DFT results

Within r²SCAN, tetragonal Al$_{8}$As$_{2}$CsOs$_{8}$Ru$_{8}$Ti$_{6}$ (P4/mmm, no. 123) is found to have a bulk modulus B$_{0}$ of 121 GPa.
triclinic HfO$_{48}$SbSc$_{7}$W$_{11}$ (P1, no. 1) was studied in r²SCAN, where its bulk modulus B$_{0}$ equals 34 GPa.
Within r²SCAN, monoclinic FO$_{47}$Sn$_{16}$TcZr$_{7}$ (Cm, no. 8) is found to have a bulk modulus B$_{0}$ of 196 GPa.
Within r²SCAN, BaZr2Si2O (Pmmn) is found to have a bulk modulus B$_{0}$ of 103 GPa.
monoclinic KO$_{10}$Tl$_{7}$U$_{2}$ (Pm, no. 6) was studied in r²SCAN, where its bulk modulus B$_{0}$ equals 39 GPa.
orthorhombic AlCoO$_{3}$ (Pna2$_{1}$, no. 33) was studied in r²SCAN, where its bulk modulus B$_{0}$ equals 267 GPa.
Within r2SCAN+rVV10, triclinic BiKNaS$_{2}$ (P$\bar{1}$, no. 2) is found to have a bulk modulus B$_{0}$ of 20 GPa.
Within r²SCAN, Ga2Sn2S5 (Pna21) is found to have a bulk modulus B$_{0}$ of 27 GPa.
Within r²SCAN, trigonal Co$_{2}$LiNi$_{2}$ (P$\bar{3}$m1, no. 164) is found to have a bulk modulus B$_{0}$ of 137 GPa.
Zr3TiO (Pm-3m) was studied in r2SCAN+rVV10, where its bulk modulus B$_{0}$ equals 141 GPa.
triclinic Co$_{12}$O$_{35}$Sr$_{18}$ (P1, no. 1) was studied in r2SCAN+U, where its bulk modulus B$_{0}$ equals 105 GPa.
monoclinic S$_{16}$SrZn$_{15}$ (Pm, no. 6) was studied in PBEsol, where its bulk modulus B$_{0}$ equals 73 GPa.
Within r²SCAN, CaRhAl (Pnma) is found to have a bulk modulus B$_{0}$ of 83 GPa.
Within r²SCAN, cubic AlCu$_{4}$Sc (F$\bar{4}$3m, no. 216) is found to have a bulk modulus B$_{0}$ of 135 GPa.
rhombohedral Cl$_{8}$In$_{2}$Mn$_{3}$ (R$\bar{3}$m, no. 166) was studied in r2SCAN+rVV10, where its bulk modulus B$_{0}$ equals 19 GPa.
Within r2SCAN+U, triclinic Ca$_{6}$Mo$_{5}$O$_{24}$V (P$\bar{1}$, no. 2) is found to have a bulk modulus B$_{0}$ of 84 GPa.